Task: estimate the PBEsol result for the Al_C defect in minrecordite (C2CaO6Zn) (substituted fraction x = 1/8).
Answer: net spin moment of the cell 1 μB and largest spin moment on one atom 0.129 μB